[LDA] GaAl3As2Bi2 in #156 (remark: without LO-TO splitting): highest-frequency Γ mode without LO–TO splitting = 352 1/cm
[r²SCAN] barium zinc antimonide Ba3Zn2Sb4 in #12 (remark: without LO-TO splitting): highest-frequency Γ mode without LO–TO splitting = 179 1/cm
[Stillinger-Weber (force field)] Cd4ZnSTe4 in R3m (remark: without LO-TO splitting): highest-frequency Γ mode without LO–TO splitting = 337 1/cm
[MACE-MPA-0 (machine-learned potential)] A15 V3Au in Pm-3n, +2.4% biaxial strain in the (001) plane (remark: without LO-TO splitting): highest-frequency Γ mode without LO–TO splitting = 203 1/cm